First-principles data

intermetallic Rh$_{5}$Al, thin (101)-oriented layer, parent-cubic {331} orientation, with a thickness of about 11 Å | DFT (PBEsol) | density of states within about 0.2 eV of the Fermi level 1.244 states/eV per atom
intermetallic NiTi (010) surface [#62], d$_{slab}$ = 8.1 Å | hybrid DFT (HSE06) | density of states within about 0.2 eV of the Fermi level 0.708 states/eV per atom
ytterbium nickel arsenide (YbNi$_{4}$As$_{2}$) [#136], (001) facet, d$_{slab}$ = 5.5 Å | DFT (PBEsol) | density of states within about 0.2 eV of the Fermi level 1.274 states/eV per atom
intermetallic Y$_{2}$PdAuAl$_{4}$ (010) surface [#38], d$_{slab}$ = 10.9 Å | hybrid DFT (HSE06) | density of states within about 0.2 eV of the Fermi level 0.273 states/eV per atom
ZrCrB [P4/nmm], (001) surface, 6.7 Å film | rev-vdW-DF2 | density of states within about 0.2 eV of the Fermi level 0.913 states/eV per atom
intermetallic Ba$_{4}$Zn$_{2}$In (10$\bar{1}$1) surface [#166], d$_{slab}$ = 4.9 Å | DFT (r2SCAN) | density of states within about 0.2 eV of the Fermi level 1.218 states/eV per atom
WIr3 [Pm-3m], (111) surface, 6.7 Å film | DFT (PBEsol) | density of states within about 0.2 eV of the Fermi level 0.687 states/eV per atom
intermetallic YPtAg$_{2}$ (100) surface [#139], d$_{slab}$ = 4.0 Å | DFT (PBEsol) | density of states within about 0.2 eV of the Fermi level 0.673 states/eV per atom
Ni$_{5}$AsTe$_{2}$ [#139], two-dimensional crystal, 1 ML | r2SCAN+rVV10 | density of states within about 0.2 eV of the Fermi level 0.672 states/eV per atom
intermetallic Y$_{3}$PdAl$_{5}$ (10$\bar{1}$0) surface [#189], d$_{slab}$ = 6.0 Å | DFT (PBEsol) | density of states within about 0.2 eV of the Fermi level 1.039 states/eV per atom
intermetallic Au$_{2}$Ag$_{3}$Zn$_{6}$, thin (001)-oriented layer, film thickness ~10 Å, plane indexed on the ordered lattice | DFT (PBEsol) (remark: doubtful) | density of states within about 0.2 eV of the Fermi level 0.305 states/eV per atom
scandium telluride (Sc$_{3}$Te$_{4}$) [#12] | hybrid DFT (HSE06) | density of states within about 0.2 eV of the Fermi level 0.389 states/eV per atom
intermetallic VCr$_{2}$Mn (100) surface [#139], d$_{slab}$ = 8.0 Å | hybrid DFT (HSE06) | density of states within about 0.2 eV of the Fermi level 0.489 states/eV per atom
intermetallic BaIr$_{2}$Sn$_{2}$, thin (010)-oriented layer, thickness: approx. 12 Å, indexing: ordered cell, substitution: Pb for outermost Sn | SOGGA | density of states within about 0.2 eV of the Fermi level 0.605 states/eV per atom
Zr5RuCo4 [P4/mmm], (110) surface, 9.0 Å film | hybrid DFT (HSE06) | density of states within about 0.2 eV of the Fermi level 0.514 states/eV per atom | spin polarisation near the Fermi level 7.14 % | largest spin moment on one atom 1.763 μB
intermetallic Ta$_{6}$Ru$_{5}$Rh, thin (100)-oriented layer, ~12 Å thick ({110} of the parent tetragonal lattice), outermost Ru replaced by Fe | DFT (r2SCAN) | density of states within about 0.2 eV of the Fermi level 0.831 states/eV per atom | spin polarisation near the Fermi level -12.57 % | largest spin moment on one atom 2.068 μB